Simulation summary

Task: estimate the r2SCAN+rVV10 result for NaLiMnI4 in I-4, No. 82.
Answer: volume 38.7 Å³/atom

Task: estimate the PBEsol result for GaSnBi in Cm, No. 8 (remark: doubtful: the k-mesh, or the interpolation on it, may be too coarse).
Answer: volume 25.0 Å³/atom

Task: estimate the r2SCAN+SOC result for Pd6SnSb2 in P-62m, No. 189.
Answer: volume 17.2 Å³/atom

Q: What does PBEsol give for Mg2SeTe in I-42d?
A: The volume is 29.5 Å³/atom.

Q: What does EAM (force field) give for TiW2Al9 in Fmmm?
A: The volume is 16.8 Å³/atom.

Q: What does revTPSS give for Zn2SnSe2S2 in P2?
A: The volume is 23.4 Å³/atom.

Task: estimate the PBEsol result for CsRb3C4O4 in Amm2.
Answer: volume 18.9 Å³/atom

Q: What does PBEsol give for ordered Ta0.75Nb0.25Ru3 in Im-3m, No. 229?
A: The volume is 14.3 Å³/atom.